DFT results

CsCa2TaO5 (cesium calcium tantalum oxide) in Immm by hybrid DFT (HSE06) -> calculated lowest direct bandgap 4.920 eV, VRH shear modulus G 60.55 GPa, E_Hill 154.3 GPa, ν_H 0.274, longitudinal acoustic velocity (polycrystalline average) 5.788 km s⁻¹, polycrystalline shear wave velocity 3.228 km s⁻¹
intermetallic ZrTiPt in P4/nmm by r2SCAN-L -> formation energy -0.69 eV per atom
LuTiSi (lutetium titanium silicide) in P4/nmm, lattice parameters set to LuTiGe values by DFT (PBEsol) -> phonon-limited basal-plane resistivity at 300 K 39.45 μΩ-cm, phonon-limited resistivity along the c axis at 300 K 105.8 μΩ-cm, EPC constant λ 0.316, electronic mean free path ℓ at 300 K 3.986 nm
Ca3Al4Zn2 in P-62m, on the lattice of Ca3Al4Sn2 by DFT (PBEsol) (remark: doubtful) -> DOS within ~0.2 eV of E_F 0.476 states/eV per atom